Computed values

* Ir(111) with a top layer of composition Ir0.75Pt0.25: r2SCAN+rVV10 (remark: the added element's arrangement is assumed) d-band centre of top-layer Ir with respect to EF -2.26 eV, d-band centre of top-layer Pt with respect to EF -2.96 eV
* α-quartz SiO2 (P3221), S on O's site: r2SCAN with HSE06 band edges ZPL position for electron capture by a center of charge +1 6.12 eV, relaxation energy E_rel (electron capture, initial charge +1) 1.08 eV, mean phonon energy ħω for electron capture at q = +1 86 meV, HR factor S, lower limit (e⁻ capture, charge state +1) 12.6, classical electron capture barrier for charge state +1 5.88 eV, PL band width W(300 K) for electron capture by the +1 state 0.74 eV
* low-density a-InGaZnO4 model with ρ = 4.75 g·cm⁻³, O atom (neighbours Ga at 1.83 Å (which has 4 O), Zn at 1.98 Å (4 O), In at 2.18 Å (3 O); 3.72 Å from the defect) at an O vacancy (charge 0; the missing O was bonded to 3 In; nearest metals In at 1.9 Å, In at 2.0 Å, In at 3.0 Å, Zn at 3.3 Å and In at 3.6 Å): r2SCAN ΔSCF (remark: not checked against measurements; a learned potential made the glass) O 1s core-level binding energy shift relative to the O average in the defect-free film -0.51 eV
* the gas-phase dissociative electron attachment e⁻ + LiI → Li + I⁻: PBE0-D3(BJ)//ωB97X-D3(BJ) (remark: not checked against measurements) thermodynamic threshold energy at 0 K 0.43 eV
* Ru (ruthenium) (P6_3/mmc), In solute atom at an Ru lattice site near the I2 SF on (0001): DFT (r2SCAN) (remark: this method missed its lab check; the reference site may not be converged) Δγ per 1% of sites (dilute random solution estimate) -42.0 mJ/m²
* W(110) (clean surface), reaction [Cl]* + Hf(NMe2)4 → NMe2* + [Cl]Hf(NMe2)3 (Hf(NMe2)4 = tetrakis(dimethylamido)hafnium) at a full inhibitor layer of chlorotrimethylsilane (bound by SiMe3Cl → SiC3H9* + Cl*; 2.0 per nm²), 1.48 nm² of surface per supercell: optB88-vdW//r2SCAN+rVV10 (remark: not checked against measurements; from a constrained structure, not a true saddle) ΔETS (vs. separated reactants) 0.29 eV, Ea from the adsorbed state 1.42 eV
* TaC (tantalum carbide) (Fm-3m), slip by 1/2[1-10] on the (110) plane, εzz = +3% (z ∥ plane normal), enthalpy at the corresponding fixed σzz: RPBE on r2SCAN geometries (remark: not checked against measurements) unstable stacking fault energy γ_usf with relaxation only normal to the slip plane 801 mJ/m²
* monoclinic HfO2 (P21/c), N on O's site next to N on O's site, charge +2, spin 1, on the O site with 3 Hf at a mean 2.08 Å and the O site with 3 Hf at a mean 2.08 Å, about C1 symmetry, nucleus: O with 4 Hf at 2.15 to 2.25 Å, 2.84 Å from the atom with the most spin: PBEsol on HSE06 geometries ¹⁷O isotropic hyperfine coupling constant -2.00 MHz, anisotropic ¹⁷O hyperfine coupling constant b (A∥ = a + 2b) -1.89 MHz, atomic spin population (Voronoi partitioning) 0.028 electrons
* dissociation step *Mo(OH)F4 → *MoF4 + *OH on the (110) facet of Mo: optB88-vdW//rev-vdW-DF2 (remark: this method puts whole depositions too far uphill) energy of reaction with all species adsorbed separately -0.52 eV
* (111)-oriented silicon in which every top surface atom carries one H atom, etch step (*Si)SiI3 + HCl(g) → *SiH + SiI3Cl(g) (HCl breaking the last Si-Si back bond), simulation box with 1.15 nm² in-plane area: HSE06-D3(BJ)//r2SCAN+rVV10 with a ωB97M-V cluster correction (remark: not checked against measurements) adsorption energy E_ads before reaction (negative = exothermic) -0.23 eV, energy of the separated products relative to the separated reactants -0.19 eV, energy of the adsorbed products relative to the separated reactants -0.72 eV, desorption energy of the gas-phase product 0.53 eV
* dimer-reconstructed clean (100) surface of germanium, p(2×2) with buckled dimers, etch step (*Ge)2(*GeCl)GeCl → (*Ge)2GeCl2 + *Ge (Cl moving from its neighbour; once the site has reacted with 1 Cl2), periodic surface cell, 1.28 nm² in area: HSE06-D3(BJ)//r2SCAN+rVV10 (remark: r2SCAN+rVV10 missed its lab check on barriers) forward activation energy 1.50 eV
* a-In2O3, O atom (neighbours In at 2.09 Å (which has 6 O), In at 2.09 Å (5 O), In at 2.23 Å (5 O); 3.59 Å from the defect) at an O vacancy (charge +2; the missing O was bonded to 3 In; nearest metals In at 2.5 Å, In at 2.9 Å, In at 3.2 Å, In at 3.6 Å and In at 3.8 Å): HSE06 on r2SCAN geometries (remark: such values missed their lab check; a learned potential made the glass; includes a lasting rearrangement of the glass) ¹⁷O QCC (C_Q) 4.89 MHz, asymmetry parameter of the nuclear quadrupole interaction 0.30
* amorphous InGaZnO_x (In/Ga/Zn molar ratio 2/1/2), In atom (with a share of the trapped electrons; neighbours O at 2.11, 2.18, 2.34 and 2.39 Å; nearest metal Ga at 2.70 Å; 2.01 Å from the defect) at an O vacancy (charge 0; the missing O was bonded to 3 In and 1 Ga; nearest metals Ga at 1.8 Å, In at 2.0 Å, In at 2.4 Å, In at 2.5 Å and Ga at 3.5 Å): DFT (r2SCAN) (remark: not checked against measurements; a learned potential made the glass; with the core hole its sign may differ) In 1s XPS binding energy shift (initial-state approximation) referenced to the mean of all In sites in the defect-free film 0.38 eV, In 1s BE shift (initial state only, same atom, defective minus pristine) 0.03 eV